DFT results

HSE06@PBE predicts that Al2InGa3As6 (No. 157) ((0001) biaxial strain, ε∥ = +1.6%, ε⊥ = 0) has a calculated bandgap energy of 0.94 eV.
DFT-PBE gives ordered Si1.5Ge0.5Ga (No. 22) (in the unit cell of Si3GeTa2) a calculated bandgap energy of 0.00 eV.
r²SCAN+rVV10 gives Ti2SiGeN4O2 (P1) (+0.5% biaxial strain in the (001) plane) a calculated bandgap energy of 2.83 eV.
revPBE+D3(BJ) gives RbNaPb2Br6 (No. 123) a calculated bandgap energy of 1.35 eV.
DFT-PBE gives Hf3ZrC4 (R-3m) (-2.25% uniaxial strain along [0001]) a calculated bandgap energy of 0.00 eV.
GW (G0W0@PBE) gives Pb2TiSnO6 (P4mm) a calculated bandgap energy of 2.44 eV.
DFT-HSE06 predicts that SbGaAs2 (Pm) has a calculated bandgap energy of 0.15 eV.
GLLB-SC gives CsInTi2O6 (I-42m) (at 4 GPa) a calculated bandgap energy of 3.19 eV.
rVV10 predicts that Ta2VC3 (No. 71) (biaxially strained by -1.2% in the (100) plane) has a calculated bandgap energy of 0.00 eV.
DFT-HSE06 predicts that In2SeS (Pnma) has a calculated bandgap energy of 1.49 eV.
Measurements on unstrained LiNbO3 (ferroelectric, R3c) find an optical gap of 3.78 eV (direct, optical absorption). DFT-PBE gives ferroelectric LiNbO3 (No. 161) (under uniaxial strain of +1.6% in the [11-20] direction) a calculated bandgap energy of 3.48 eV.
DFT-PBE predicts that MoSn3S8 (No. 166) (biaxially strained by +1% in the (0001) plane) has a calculated bandgap energy of 0.00 eV.
PBE0 gives ordered AlAs0.5Sb0.5 (No. 31) a calculated bandgap energy of 2.23 eV.
Measurements on Si (cubic, Fd-3m) find a band gap of 1.12 eV (298 K). GFN1-xTB (tight binding) gives β-tin Si (I41/amd) a calculated bandgap energy of 0.00 eV.
optB88-vdW gives ordered Zr0.75Ti0.25O2 (No. 115) (4 GPa) a calculated bandgap energy of 2.35 eV.
DFT-r2SCAN gives Mg2GeO2Te2 (No. 8) a calculated bandgap energy of 0.00 eV.
DFT-r2SCAN gives InAuAl2P4 (Pmm2) a calculated bandgap energy of 0.00 eV.
DFT-PBEsol predicts that Pb2TaSnO6 (P4/mmm) has a calculated bandgap energy of 0.00 eV.
DFT (LDA) predicts that PbBi2SnO6 (No. 146) ((10-10) biaxial strain, ε∥ = +2%, ε⊥ = 0) (remark: doubtful: the k-points may have missed a band edge, or a crossing of bands) has a calculated bandgap energy of 2.10 eV.
PW91 gives PdNiGe2 (Pmc21) (-1.5% uniaxial strain along [010]) a calculated bandgap energy of 0.00 eV.
vdW-DF2 predicts that ordered MgS0.5Se0.5 (No. 115) has a calculated bandgap energy of 2.71 eV.
DFT (LDA) predicts that CoNi3Si4 (No. 6) ((100) biaxial strain, ε∥ = +3%, ε⊥ = 0) has a calculated bandgap energy of 0.00 eV.
DFT-PBEsol predicts that NaBiZr2O6 (No. 99) has a calculated bandgap energy of 2.70 eV.
B3LYP gives Cu2WS2Se2 (No. 3) (under uniaxial strain of +1.5% in the [010] direction) a calculated bandgap energy of 2.24 eV.